First-principles data

1. Pr2NF3 (C2/m): r2SCAN meta-GGA conduction-band effective mass along b 2.1 m_0, effective mass mn* for electrons 6° away from the c axis 2.2 m_0, electron effective mass at 6° from the normal to the bc plane 3.9 m_0
2. HgSO4 (mercuric sulfate) (Pmn21, orthorhombic): r2SCAN meta-GGA conduction-band effective mass along a 0.30 m_0, effective mass of electrons along the crystallographic c axis 0.44 m_0, conduction-band effective mass along b 0.45 m_0
3. Cs3Sn2I2Br5 (I4/mmm): r2SCAN+rVV10 electron mass m* in the basal (ab) plane 0.18 m_0, effective mass of electrons along the crystallographic c axis 6.1 m_0
4. Rb2SrRu2O7 (I4/mmm, tetragonal): r2SCAN meta-GGA electron mass m* in the basal (ab) plane 0.17 m_0
5. CaBi2O(PO4)2 (Pnma): r2SCAN meta-GGA conduction-band effective mass along b 0.92 m_0, effective mass of electrons along the crystallographic c axis 1.4 m_0
6. GaAlTe3 (Cc): r2SCAN+rVV10 electron effective mass along [101] 0.17 m_0, electron effective mass along [10−1] 0.31 m_0, conduction-band effective mass along b 0.36 m_0
7. Sm2(CN2)NCl (Cmmm, orthorhombic): r2SCAN meta-GGA conduction-band effective mass along b 0.69 m_0, effective mass of electrons along the crystallographic c axis 0.82 m_0, conduction-band effective mass along a 0.85 m_0
8. PbN2S2 (P212121): r2SCAN+rVV10 effective mass of electrons along the crystallographic c axis 1.3 m_0, conduction-band effective mass along b 1.6 m_0, conduction-band effective mass along a 2.0 m_0
9. CuTa2(P2O7)3 (P21/c, monoclinic): r2SCAN meta-GGA conduction-band effective mass along b 7.1 m_0, electron effective mass at 9° from the normal to the bc plane 27 m_0
10. Nb2Co2AlBi (I-42d, tetragonal): r2SCAN meta-GGA electron mass m* in the basal (ab) plane 0.87 m_0, effective mass of electrons along the crystallographic c axis 0.66 m_0
11. C20H32MnN6O12 (P-1, triclinic): r2SCAN+rVV10 electron effective mass at 4° from the normal to the bc plane 9.0 m_0, effective mass of electrons at an angle of 2° to the crystallographic b axis 17 m_0
12. Ba2Ag2CuMgF14 (C2/c): r2SCAN meta-GGA conduction-band effective mass along b 30 m_0
13. Ni2CoCl6 (C2/m, monoclinic): r2SCAN+U+rVV10 conduction-band effective mass along b 12 m_0
14. Pb2YSbO6 (C2/m, monoclinic): r2SCAN meta-GGA effective mass of electrons normal to the (100) plane 0.25 m_0, conduction-band effective mass along b 0.43 m_0, effective mass of electrons along the crystallographic c axis 0.66 m_0
15. PbHg2UO6 (R-3, rhombohedral): r2SCAN meta-GGA effective mass of electrons along the crystallographic c axis 26 m_0
16. C11H14ClNO3S (P-1, triclinic): r2SCAN+rVV10 conduction-band effective mass at 29° from [110] 4.6 m_0, conduction-band effective mass at 4° from [1−10] 7.8 m_0, electron effective mass at 2° from c* 47 m_0
17. CsRb2CaCl5 (Immm, orthorhombic): r2SCAN+rVV10 effective mass of electrons along the crystallographic c axis 0.46 m_0, conduction-band effective mass along a 0.48 m_0, conduction-band effective mass along b 0.52 m_0
18. BaUTe6 (P21/c, monoclinic): r2SCAN+rVV10 effective mass of electrons along the crystallographic c axis 0.95 m_0, conduction-band effective mass along b 5.5 m_0
19. MnAsO4·H2O (C2/c, monoclinic): r2SCAN+U electron effective mass at 12° from the a axis 3.4 m_0, conduction-band effective mass along b 8.2 m_0, electron effective mass at 12° from c* 16 m_0
20. GdFeO4 (I41/amd): r2SCAN+U electron mass m* in the basal (ab) plane 1.5 m_0, effective mass of electrons along the crystallographic c axis 1.8 m_0
21. Li2BaZrS4 (I-42m, tetragonal): r2SCAN meta-GGA electron mass m* in the basal (ab) plane 1.2 m_0, effective mass of electrons along the crystallographic c axis 0.91 m_0
22. CsKBeH4 (Cmcm, orthorhombic): r2SCAN meta-GGA effective mass of electrons along the crystallographic c axis 0.55 m_0, conduction-band effective mass along a 0.67 m_0, conduction-band effective mass along b 1.9 m_0
23. Na2CdZrS4 (P2/m): r2SCAN meta-GGA conduction-band effective mass along b 0.31 m_0, electron effective mass along [101] 0.96 m_0, conduction-band effective mass at 3° from [10−1] 15 m_0
24. Tl3Np2TiS6 (C2/m, monoclinic): r2SCAN meta-GGA conduction-band effective mass along a 0.43 m_0, conduction-band effective mass along b 2.3 m_0, effective mass of electrons along the ab-plane normal 3.7 m_0
25. K2TiMo3O12 (R-3m): r2SCAN meta-GGA electron mass m* in the basal (ab) plane 0.96 m_0, effective mass of electrons along the crystallographic c axis 20 m_0
26. (H3S)(BF4) (P-1, triclinic): r2SCAN+rVV10 electron effective mass at 17° from the a axis 1.3 m_0, conduction-band effective mass at 10° from [11−1] 2.1 m_0, conduction-band effective mass at 5° from [011] 21 m_0
27. MgTiV(PO4)3 (Cc, monoclinic): r2SCAN+U effective mass mn* for electrons 2° away from the c axis 22 m_0, electron effective mass at 2° from the normal to the bc plane 42 m_0
28. AgCu4F7 (Imm2, orthorhombic): r2SCAN meta-GGA conduction-band effective mass along a 5.0 m_0, conduction-band effective mass along b 10 m_0, effective mass of electrons along the crystallographic c axis 23 m_0
29. NaCe(CO3)2 (Pmc21, orthorhombic): r2SCAN+U conduction-band effective mass along a 20 m_0, effective mass of electrons along the crystallographic c axis 48 m_0
30. C8H6BrN3O2 (P-1, triclinic): r2SCAN+rVV10 effective mass of electrons at an angle of 18° to the crystallographic b axis 2.1 m_0, electron effective mass at 19° from the normal to the bc plane 5.1 m_0
31. FrCuCl2 (Cmcm): r2SCAN+rVV10 conduction-band effective mass along a 0.26 m_0, conduction-band effective mass along b 0.33 m_0, effective mass of electrons along the crystallographic c axis 0.43 m_0
32. GdCu2O4 (C2/c, monoclinic): r2SCAN meta-GGA effective mass mn* for electrons 17° away from the c axis 0.72 m_0, conduction-band effective mass along b 0.88 m_0, electron effective mass at 17° from the normal to the bc plane 8.3 m_0